DFT results

With DFT (PBEsol), we obtain for Hg2Pb5S6Se in Imm2 a hole mass (harmonic mean over directions) of 0.828 m_e.
With DFT (PBEsol), we obtain for CuLuO2 in P63/mmc a hole mass (harmonic mean over directions) of 1.387 m_e, a shear modulus (Hill average) of 37.66 GPa, a Young's modulus (Hill average) of 103.3 GPa, an elastic constant C11 of 197.0 GPa and an elastic constant C12 of 68.39 GPa.
With mBJ, we obtain for Sn2Mg2P3As in C2 a hole mass (harmonic mean over directions) of 0.365 m_e.
With r2SCAN+rVV10, we obtain for Cd3PbTe4 in Cm a hole mass (harmonic mean over directions) of 0.543 m_e.